Calculated properties

- non-crystalline Zr0.76Si0.24OxNy (N/(N+O) = 0.32): r²SCAN+rVV10 (remark: a learned potential made the glass) mean Z*_N -3.00 e, mean Z*_O -2.55 e, mean Z*_Si 3.45 e, mean Z*_Zr 5.00 e
- non-crystalline Hf0.61Nb0.39O2.195: r²SCAN+rVV10 (remark: a learned potential made the glass) mean Z*_Hf 5.18 e, mean Z*_Nb 5.85 e, mean Z*_O -2.48 e
- non-crystalline Hf0.74Y0.15Si0.11OxNy (N/(N+O) = 0.2): r²SCAN+rVV10 (remark: a learned potential made the glass) mean Z*_Hf 4.82 e, mean Z*_N -2.99 e, mean Z*_O -2.49 e, mean Z*_Si 3.41 e, mean Z*_Y 3.99 e
- non-crystalline Si0.67P0.23Al0.1O2.065: r²SCAN+rVV10 (remark: a learned potential made the glass; the cells have voids) mean Z*_Al 2.74 e, mean Z*_O -1.58 e, mean Z*_P 3.41 e, mean Z*_Si 3.29 e
- non-crystalline In0.71W0.16Zn0.13O1.675: r²SCAN+rVV10 (remark: a learned potential made the glass) mean Z*_In 3.38 e, mean Z*_O -2.19 e, mean Z*_W 6.15 e, mean Z*_Zn 2.19 e
- non-crystalline Ge33S67: r²SCAN+rVV10 (remark: a learned potential made the glass) mean Z*_Ge 2.49 e, mean Z*_S -1.23 e
- amorphous Hf87Lu13 oxynitride with 31% N: r²SCAN+rVV10 (remark: a learned potential made the glass) mean Z*_Hf 4.86 e, mean Z*_Lu 3.84 e, mean Z*_N -3.23 e, mean Z*_O -2.63 e
- non-crystalline Ge33Se51Te16: r²SCAN+rVV10 (remark: a learned potential made the glass) mean Z*_Ge 2.38 e, mean Z*_Se -1.35 e, mean Z*_Te -0.48 e